- NiGa/AlAs (110): DFT (r2SCAN) specific interfacial energy 1.10 J/m^2
- NiSi2 on SiGe(110): DFT (r2SCAN) specific interfacial energy 0.977 J/m^2
- RuO<sub>2</sub>/ZnTe (110): DFT (r2SCAN) specific interfacial energy -0.0389 J/m^2
- Lu on ZnTe(001): DFT (r2SCAN) specific interfacial energy -1.73 J/m^2
- AuGa2 on AlGaAs2(001): DFT (r2SCAN) specific interfacial energy 0.673 J/m^2
- Ti/CdS (0001): DFT (r2SCAN) specific interfacial energy -1.85 J/m^2
- Rh<sub>2</sub>Si/Ge (110): DFT (r2SCAN) specific interfacial energy 0.628 J/m^2
- Sc/InGaAs<sub>2</sub> (110): DFT (r2SCAN) specific interfacial energy -3.02 J/m^2
- Ni2Si on Si(110), with segregated Se: DFT (r2SCAN) specific interfacial energy 1.08 J/m^2
- NbGe2 on Si(111): DFT (r2SCAN) specific interfacial energy 1.25 J/m^2
- NiSi<sub>2</sub>/InAlP<sub>2</sub> (110): DFT (r2SCAN) specific interfacial energy 0.812 J/m^2
- Gd/GaSb (110): DFT (r2SCAN) specific interfacial energy -3.02 J/m^2
- Er<sub>3</sub>Si<sub>5</sub>/GaAs (100): DFT (r2SCAN) specific interfacial energy -0.0387 J/m^2
- TiSi/AlP (110): DFT (r2SCAN) specific interfacial energy 1.35 J/m^2
- ZrB<sub>2</sub>/BP (110): DFT (r2SCAN) specific interfacial energy 2.74 J/m^2
- Ca/Ga<sub>2</sub>AsP (110): DFT (r2SCAN) specific interfacial energy -3.05 J/m^2
- Tm on InAlAs2(001): DFT (r2SCAN) specific interfacial energy -2.95 J/m^2
- VGe<sub>2</sub>/SiGe (100): DFT (r2SCAN) specific interfacial energy 1.11 J/m^2
- Sb/AlP (110): DFT (r2SCAN) specific interfacial energy 0.773 J/m^2
- Mo/SiGe (110): DFT (r2SCAN) specific interfacial energy 0.920 J/m^2
- RhSi/CdS (10-10): DFT (r2SCAN) specific interfacial energy 1.26 J/m^2